DFT results

Crystal  System  Functional  Remark  Result
stack of amorphous SiO2 on amorphous InGaZnO4 (model 2)  interface (1)  r2SCAN meta-GGA  one small model of the interface; the same calculation in HSE06 missed its lab check  valence band offset (VBM of amorphous InGaZnO4 less that of amorphous SiO2) 1.45 eV; conduction band offset (CBM of amorphous SiO2 less that of amorphous InGaZnO4) 3.40 eV
stack of SiO2 on Si(111) (model 2)  interface (1)  TASK  one small model of the interface; the same calculation in HSE06 missed its lab check  valence band offset (VBM of Si less that of amorphous SiO2) 3.57 eV; conduction band offset (CBM of amorphous SiO2 less that of Si) 3.92 eV
BN monolayer on a polar CuInP2Se6 monolayer  √7×√7/1×1 supercell, twist angle 19°, polar layer strained to match, its polarization pointing toward BN, which is on its Cu side  rev-vdW-DF2 with spin-orbit coupling  not checked against measurements  valence band offset (BN's edge minus the polar layer's) -0.432 eV; valence band edge of BN relative to the vacuum below the polar layer -6.492 eV
Bi2Se3/α-In2Se3 heterostructure (monolayer on polar monolayer)  (1×1) on (1×1), polar sheet strained to be commensurate, its out-of-plane polarisation away from the Bi2Se3 stacked on its six-fold coordinated side  HSE06 on r2SCAN+rVV10 geometries  not checked against measurements  valence band offset (Bi2Se3's edge minus the polar layer's) 0.658 eV; valence band edge of Bi2Se3 relative to the vacuum below the polar layer -5.087 eV; conduction band offset (Bi2Se3's edge minus the polar layer's) 0.516 eV; conduction band edge of Bi2Se3 relative to the vacuum below the polar layer -3.688 eV
stack of SiO2 on Si0.75Ge0.25(001) strained to Si  interface (1)  HISS  one small model of the interface; the alloy is an ordered stand-in; the same calculation in HSE06 missed its lab check  valence band offset (VBM of Si0.75Ge0.25 less that of amorphous SiO2) 4.27 eV; conduction band offset (CBM of amorphous SiO2 less that of Si0.75Ge0.25) 3.10 eV
a stack of HfO2/nitrided SiO2 on Si(001)  interface 2, the first interface of SiO2 with HfO2  r2SCAN meta-GGA  one small model of the interface; the same calculation in HSE06 missed its lab check  valence band offset (VBM of amorphous SiO2 less that of amorphous HfO2) -0.24 eV; conduction band offset (CBM of amorphous HfO2 less that of amorphous SiO2) -1.68 eV
monolayer WS2 on a polar monolayer of CuInP2Se6  2×2 on 1×1 cells, the polar layer strained to fit, the polar layer's dipole towards WS2, which lies on its side with the Cu  rev-vdW-DF2  not checked against measurements  valence band offset (WS2's edge minus the polar layer's) -0.421 eV; valence band edge of WS2 relative to the vacuum below the polar layer -6.212 eV; conduction band offset (WS2's edge minus the polar layer's) 0.409 eV; conduction band edge of WS2 relative to the vacuum below the polar layer -4.323 eV
a-La2O3/a-HfO2 stack  interface (2)  TASK  one small model of the interface; the same calculation in HSE06 missed its lab check  valence band offset (VBM of amorphous La2O3 less that of amorphous HfO2) 0.74 eV; conduction band offset (CBM of amorphous HfO2 less that of amorphous La2O3) -0.28 eV
epitaxial In0.5Ga0.5As/InP(001) stack with In0.5Ga0.5As strained to the in-plane lattice constant of InP  interface (1)  r2SCAN meta-GGA  the alloy is an ordered stand-in; the same calculation in HSE06 missed its lab check  valence band offset (VBM of In0.5Ga0.5As less that of InP) 0.42 eV
a stack of amorphous Al2O3 on SnO(001)  interface 1  TASK  one small model of the interface; the same calculation in HSE06 missed its lab check  valence band offset (VBM of SnO less that of amorphous Al2O3) 2.58 eV; conduction band offset (CBM of amorphous Al2O3 less that of SnO) 3.11 eV
stack of amorphous SiO2 on β-Ga2O3(-201)  interface (1)  TASK  one small model of the interface; the same calculation in HSE06 missed its lab check  valence band offset (VBM of β-Ga2O3 less that of amorphous SiO2) 0.96 eV; conduction band offset (CBM of amorphous SiO2 less that of β-Ga2O3) 3.32 eV
polar α-In2Se3-type monolayer Ga2S3 covered with a monolayer of SnS2  (1×1) on (1×1), polar sheet strained to be commensurate, its out-of-plane polarisation away from the SnS2 stacked on its six-fold coordinated side  optB86b-vdW  not checked against measurements  valence band offset (SnS2's edge minus the polar layer's) 0.157 eV; valence band edge of SnS2 relative to the vacuum below the polar layer -5.514 eV; conduction band offset (SnS2's edge minus the polar layer's) 0.082 eV; conduction band edge of SnS2 relative to the vacuum below the polar layer -3.990 eV
stack of SiO2 on 3C-SiC(001)  interface (2)  r2SCAN meta-GGA  one small model of the interface; the same calculation in HSE06 missed its lab check  valence band offset (VBM of 3C-SiC less that of amorphous SiO2) 1.69 eV; conduction band offset (CBM of amorphous SiO2 less that of 3C-SiC) 2.95 eV
stack of Si3N4 on the polar faces of Al0.25Ga0.75N  interface 1, the metal face, (0001), of Al0.25Ga0.75N against Si3N4  TASK  one small model of the interface; the same calculation in HSE06 missed its lab check  valence band offset (VBM of Al0.25Ga0.75N less that of amorphous Si3N4) -0.82 eV; conduction band offset (CBM of amorphous Si3N4 less that of Al0.25Ga0.75N) 1.65 eV
monolayer GaSe-type AlS on a polar monolayer of CuInP2S6  √3×√3 on 1×1 cells, rotated by 30°, the polar layer strained to fit, the polar layer's dipole away from GaSe-type AlS, which lies on its side without the Cu  optB86b-vdW  not checked against measurements  valence band offset (GaSe-type AlS's edge minus the polar layer's) 0.109 eV; valence band edge of GaSe-type AlS relative to the vacuum below the polar layer -5.919 eV; conduction band offset (GaSe-type AlS's edge minus the polar layer's) 0.653 eV; conduction band edge of GaSe-type AlS relative to the vacuum below the polar layer -3.838 eV
a stack of amorphous HfO2 on amorphous In3GaZn2O8  interface 2  r2SCAN meta-GGA  one small model of the interface; the same calculation in HSE06 missed its lab check  valence band offset (VBM of amorphous In3GaZn2O8 less that of amorphous HfO2) 0.07 eV; conduction band offset (CBM of amorphous HfO2 less that of amorphous In3GaZn2O8) 3.20 eV
polar α-In2Se3-type monolayer Ga2Se3 covered with a monolayer of WSe2  √3×√3 polar layer rotated 30° and strained to the 2×2 WSe2 lattice, with its polarization and tetrahedrally coordinated side toward the overlayer  rev-vdW-DF2 with spin-orbit coupling  not checked against measurements  valence band offset (WSe2's edge minus the polar layer's) 0.014 eV; valence band edge of WSe2 relative to the vacuum below the polar layer -6.150 eV
stack of pseudomorphic Si0.5Ge0.5 on Si(001)  interface (2)  HSE06 hybrid DFT  this method missed its lab check  valence band offset (VBM of Si0.5Ge0.5 less that of Si) 0.51 eV
a stack of GeO2 on Ge(001) (model 2)  interface 2  HISS  one small model of the interface; the same calculation in HSE06 missed its lab check  valence band offset (VBM of Ge less that of amorphous GeO2) 3.86 eV; conduction band offset (CBM of amorphous GeO2 less that of Ge) 1.49 eV
a stack of Al2O3 on Ga-terminated GaAs(001)  interface 2, the lower cation-terminated (001) face of GaAs against Al2O3  HISS  one small model of the interface; the same calculation in HSE06 missed its lab check  valence band offset (VBM of GaAs less that of amorphous Al2O3) 3.26 eV; conduction band offset (CBM of amorphous Al2O3 less that of GaAs) 1.63 eV
stack of orthorhombic Hf0.5Zr0.5O2(100) on amorphous Al2O3  interface (1)  HISS  one small model of the interface; the same calculation in HSE06 missed its lab check  valence band offset (VBM of orthorhombic Hf0.5Zr0.5O2 less that of amorphous Al2O3) -0.33 eV; conduction band offset (CBM of amorphous Al2O3 less that of orthorhombic Hf0.5Zr0.5O2) 0.39 eV
a-HfO2/a-InGaZnO4 stack  interface (1)  r2SCAN meta-GGA  one small model of the interface; the same calculation in HSE06 missed its lab check  valence band offset (VBM of amorphous InGaZnO4 less that of amorphous HfO2) -0.18 eV; conduction band offset (CBM of amorphous HfO2 less that of amorphous InGaZnO4) 3.11 eV
stack of amorphous HfO2 on monolayer WSe2  interface (1)  TASK  one small model of the interface; the same calculation in HSE06 missed its lab check  valence band offset (VBM of monolayer WSe2 less that of amorphous HfO2) 1.87 eV; conduction band offset (CBM of amorphous HfO2 less that of monolayer WSe2) 1.96 eV
stack of Al2SiO5 on GaN(0001)  IF2, GaN(000-1) N-face/Al2SiO5  HSE06 hybrid DFT  one small model of the interface; this method missed its lab check  valence band offset (VBM of GaN less that of amorphous Al2SiO5) 0.95 eV; conduction band offset (CBM of amorphous Al2SiO5 less that of GaN) 1.56 eV